As4Se3S3, sheet by r²SCAN+rVV10 (remark: doubtful) -> VBM depth below vacuum 5.6 eV
Hf3ZrSe8, sheet, +6% uniaxial strain along a shortest lattice vector, other dimensions held by HSE03 -> VBM depth below vacuum 6.1 eV
ZrSnS4, sheet, +3% uniaxial strain in its plane, at right angles to a shortest lattice vector, other dimensions held by HSE06@PBE -> VBM depth below vacuum 7.1 eV
Mo2SeTe3, sheet by LDA (remark: doubtful) -> VBM depth below vacuum 5.4 eV